Calculated properties

| formula | symmetry | system | functional | work function [eV] |
|---|---|---|---|---|
| GaZnNi | P4₂/mmc | (3 1 2) slab, spin-restricted | r²SCAN | 4.32 |